Compound, System, Functional, Remark, "ε(+2/+1) − E_VBM, 4H-SiC [eV]"
Si on C's site near the interface of SiO2 on the polar faces of 4H-SiC, "6.4 Å into the 4H-SiC from interface 1, the Si face, (0001), of 4H-SiC against SiO2, at a site bonded to 4 Si", HISS, one site in one model; one charge is only metastable; the same calculation in HSE06 missed its lab check, -0.23